DFT results

Q: What does AM05 give for Cs2SiCl6 (Fm-3m, cubic) (remark: doubtful: it includes the strain energy of another functional's geometry)?
A: The energy of formation is -1.55 eV per atom.